Calculated properties

r²SCAN predicts that RuSi (Pm-3m, No. 221) (in uniaxial strain normal to (110), lateral lattice held) has a volume change at 1.2% tensile strain of 1.2 %, a volume change at 3% tensile strain of 3.0 % and a volume change at 6% tensile strain of 6.0 %.
LAK on r²SCAN geometries predicts that a Ga atom (neighbours O at 1.86, 1.87 and 1.87 Å; nearest metal Ga at 2.75 Å; 1.97 Å from the defect) with the most spin in its sphere at an O vacancy holding one H (charge 0; as H on metal; the missing O was bonded to 3 Ga; nearest metals Ga at 1.7 Å, Ga at 2.0 Å, Ga at 2.0 Å, Zn at 3.5 Å and Ga at 3.5 Å) in a-GaZnO (Ga:Zn = 2:1) (remark: a learned potential made the glass; this form is never the stable one in HSE06) has a s-orbital spin population in the atom's PAW sphere of 0.118 electrons, an atomic p spin population (PAW sphere) of 0.101 electrons and an on-site d spin population (PAW sphere) of 0.004 electrons.
r²SCAN with HSE06 band edges gives Ba on Al's site in ScAl7N8 (Cm) (an ordered alloy, on the 2a site with 4 N neighbours at a mean 1.91 Å) (remark: a further charge may be stable; this method missed its lab check) a max. stable charge state q of 0.00 e and a lower end of the stable charge-state range of -1 e.
r²SCAN predicts that C-doped InSb (F-43m, 2.3×10²⁰ cm⁻³, 1.56% of Sb sites substituted) (periodic array of neutral dopants, at the undoped r2SCAN+rVV10 lattice, no spin-orbit coupling) (remark: not checked against measurements) has an energy of the VBM above the Fermi level for the undoped host at the same hole concentration, assuming rigid bands of 0.128 eV and a N(EF) of the undoped host with rigid bands at the same hole concentration of 2.7e+21 per eV per cm³.
PBE0-D3(BJ)//ωB97X-D3(BJ) gives the gas-phase dissociative ionization e⁻ + VCl3(OtBu) → VCl3 + OtBu⁺ (rearranged) + 2 e⁻ (remark: not checked against measurements) a 0 K thermochemical threshold energy of 9.23 eV.
GGA-PBEsol gives the band of the torsion of CH3 bonded to three Ru (mixed with the rock of CH3 bonded to three Ru; one mode per cell) at the reacting site after the step InMe3 → InMe2* + Me* on pristine Ru(0001) slab (1.0 nm² cell) (remark: not checked against measurements; the product may have lower forms) an integrated IR absorption intensity per cell, polarised along the surface normal of 0.0 km/mol.
LAK on r²SCAN geometries predicts that an O atom (bonded to 1 In and 2 Zn; 3.96 Å from the defect) at interstitial H (charge -1; as a hydroxyl; nearest metals Zn at 2.4 Å, In at 2.5 Å, Zn at 2.7 Å, In at 2.9 Å and In at 3.0 Å) in non-crystalline In–Ga–Zn oxide with [In]:[Ga]:[Zn] = 2:1:2 (remark: such values missed their lab check; a learned potential made the glass; it may ionize in a larger cell; metals trap two of the electrons, and in HSE06 such forms are almost never as stable as charge +1) has a ¹⁷O quadrupole coupling constant (C_Q) of 4.90 MHz.
r²SCAN + transition-state theory with a kT/h prefactor gives the oxygen vacancy near the interface between a HfO2/SiO2 stack and Si0.5Ge0.5(001) strained to the silicon lattice (0.3 Å into the Si0.5Ge0.5 from interface 1, the upper (001) face of Si0.5Ge0.5 against SiO2, total charge 0, reaction: Si-Si + H2O → Si-OH + H-Si) (remark: one path at one site in one model; not checked against measurements) a decadic logarithm of the forward rate constant in 1/s, corrected for zero-point energy, at 125 °C of -25.3, a decadic logarithm of the forward rate constant in 1/s, corrected for zero-point energy, at 400 °C of -9.5, a decadic logarithm of the ZPVE-corrected rate constant of the reverse reaction in s⁻¹ at 125 °C of -6.7 and a decadic logarithm of the ZPVE-corrected rate constant of the reverse reaction in s⁻¹ at 400 °C of 1.6.